When berndtite (SnS₂) (P3̄m1) is calculated with HSE06, the theoretical largest spacing between adjacent energy levels near the Fermi level is 2.317 eV and the theoretical E_LUMO − E_HOMO is 2.317 eV. In the lab, it shows a band gap of 2.2 eV (298 K, direct).
When a (100)-oriented surface of dittmarite-type KH₂MnPO₅ (5.7 Å slab) is calculated with LDA+U (remark: not the ground state), the maximum local spin moment is 4.670 μB.
When Li2ZnCdAs2 (P-4m2) is calculated with PET-MAD-S 1.6 (machine-learned potential), the elastic stiffness constant C44 is 41.89 GPa, the νH is 0.216, the longitudinal wave velocity of the polycrystalline aggregate is 4.594 km/s, the polycrystalline transverse sound velocity is 2.764 km/s and the θD from the mean sound velocity is 342.0 K.
When a freestanding sheet of SnZnS₂ (Cm) (1-layer-thick film) is calculated with r2SCAN+D3(BJ)-ATM+SOC, the energy of cleavage is 0.34 J m-2.
When H substituting for O (site 3 of 4) in BaTeO4 (P21/c) (1 in 32) is calculated with r²SCAN, the total spin magnetic moment of the cell is 1 μB and the maximum local spin moment is 0.185 μB.
We ran r²SCAN on Be2Sn2PAs3 (C2) and found that its theoretical bandgap energy is 1.00 eV.
We ran PBEsol on the (110) surface of V2AuS4 (Imm2) (12.3 Å film) and found that its work function is 4.68 eV.
When the (001) surface of Fe2Ni5 (C2/c) (12.7 Å film) is calculated with HSE06 (remark: doubtful: it includes the strain energy of another functional's geometry), the surface formation energy is 2.07 J m-2.
When zirconium substituting for indium (next to 2 S and 2 Se) in AgIn₅S₄Se₄ (P4̄2m) (site fraction 1/10) is calculated with MACE-MPA-0+D3(BJ) (machine-learned potential), the ΔE_sub is -1.50 eV.
When Po2Bi2S (R-3m) is calculated with r2SCAN+D3(BJ), the mean atomic volume is 32.9 Å^3/atom.
We ran PBEsol on a (001)-oriented surface of Hf₅TaRu₆ (Immm) (13.6 Å slab) and found that its work function is 4.35 eV.
When La₃ScO (Pm3̄m) is calculated with LDA, the density of states within about 0.4 eV of the Fermi energy is 0.965 states/eV per atom.
When tin substituting for germanium (4-fold site) in Sr₂MgAu₄Ge₃ (C222) (site fraction 1/9) is calculated with MS-B86bl (remark: doubtful: it includes the strain energy of another functional's geometry), the ΔE_sub is -0.35 eV.
When a (100)-oriented surface of HfGaAl (P4/nmm) (9.6 Å slab) is calculated with OFR2, the work function is 4.18 eV.
We ran SevenNet-0+D3(BJ) (machine-learned potential) on a freestanding sheet of ordered Hf₀.₄Zr₀.₂Ti₀.₄S₂ (C2/m) (1-layer-thick film) and found that its formation energy per atom is -1.44 eV/atom.
We ran PBEsol on ordered Ga₀.₄Al₀.₆P₀.₆Sb₀.₄ (Imm2) and found that its formation energy per atom is -0.29 eV/atom.
When neutral antisite molybdenum on the titanium sublattice (site 3 of 3) in Ti₅MoZn₄ (P4/mmm) (supercell size: 40 atoms, reference: pure elements) is calculated with r²SCAN, the energy of formation is 0.37 eV.
We ran PBEsol on LaPtPdIn (R3m) and found that its mean atomic volume is 21.6 Å^3/atom.
We ran r²SCAN on a (111)-oriented surface of CdO (Pm3̄n) (5.4 Å slab) and found that its theoretical bandgap energy is 1.48 eV. As measured, bulk CdO (phase not stated) has a band gap of 0.84 eV (indirect).
When a (100)-oriented surface of Y₂InSn₂ (P4/mbm) (11.6 Å slab) is calculated with r2SCAN+D3(BJ)-ATM (remark: doubtful), the density of states within about 0.2 eV of the Fermi energy is 0.426 states/eV per atom.
We ran BEEF-vdW on a (001)-oriented slab of NaSbS₂ (~11 Å thick) and found that its VBM depth below vacuum is 4.86 eV.
When a (100)-oriented surface of AgCuF₃ (Pnma) (11.1 Å slab) is calculated with PBEsol, the average nearest-neighbor distance ⟨dNN⟩ is 2.000 angstrom and the film thickness t from the outermost nuclear positions is 10.16 angstrom.
When a neutral Hf vacancy (site 3 of 3) in Hf5TiN6 (P2/m) (24-atom cell) is calculated with PBEsol, the density of states within about 0.4 eV of the Fermi energy is 0.292 states/eV per atom.
We ran r²SCAN on nickel substituting for platinum (next to 8 Pt and 4 V) in TiVPt₆ (P4/mmm) (site fraction 1/24) (remark: doubtful) and found that its density of states within about 0.4 eV of the Fermi energy is 0.658 states/eV per atom, its spin polarization near EF is 49.63 %, its total spin magnetic moment of the cell is 5.714 μB and its maximum local spin moment is 1.777 μB.